DFT results

r2SCAN + spin-orbit coupling + Boltzmann transport with a constant mean free path gives AlPdLu [No. 189] (after r2SCAN structural relaxation) (remark: not checked against measurements) a transverse orbital magnetoresistance ratio averaged over three axes for field times mean free path of 100 T nm of 2.4 %, a transverse orbital magnetoresistance ratio averaged over three axes for field times mean free path of 1000 T nm of 57 %, an orbital Δρ/ρ (B ∥ I, three-axis average, Bℓ = 100 T nm) of 1.3 % and an orbital Δρ/ρ (B ∥ I, three-axis average, Bℓ = 1000 T nm) of 25 %. HSE06 + Boltzmann transport with a constant mean free path predicts that Mo2Hf [No. 194] (after r2SCAN structural relaxation) (remark: not checked against measurements) has a transverse orbital magnetoresistance ratio averaged over three axes for field times mean free path of 100 T nm of 2.3 %, a transverse orbital magnetoresistance ratio averaged over three axes for field times mean free path of 1000 T nm of 46 %, an orbital Δρ/ρ (B ∥ I, three-axis average, Bℓ = 100 T nm) of 0.65 % and an orbital Δρ/ρ (B ∥ I, three-axis average, Bℓ = 1000 T nm) of 7.0 %. LAK + Boltzmann transport with a constant mean free path predicts that Ba2Bi3 [Immm] (r2SCAN structure, axes a < b < c) (remark: not checked against measurements; without dispersion, so weakly bound layers or chains may lie too far apart) has a transverse orbital magnetoresistance ratio averaged over three axes for field times mean free path of 100 T nm of 2.0 %, a transverse orbital magnetoresistance ratio averaged over three axes for field times mean free path of 1000 T nm of 46 %, an orbital Δρ/ρ (B ∥ I, three-axis average, Bℓ = 100 T nm) of 1.3 % and an orbital Δρ/ρ (B ∥ I, three-axis average, Bℓ = 1000 T nm) of 21 %. LAK + Boltzmann transport with a constant mean free path gives Re2Zr [No. 194] (after r2SCAN structural relaxation) (remark: not checked against measurements) a transverse orbital magnetoresistance ratio averaged over three axes for field times mean free path of 100 T nm of 0.94 %, a transverse orbital magnetoresistance ratio averaged over three axes for field times mean free path of 1000 T nm of 33 %, an orbital Δρ/ρ (B ∥ I, three-axis average, Bℓ = 100 T nm) of 0.31 % and an orbital Δρ/ρ (B ∥ I, three-axis average, Bℓ = 1000 T nm) of 6.7 %.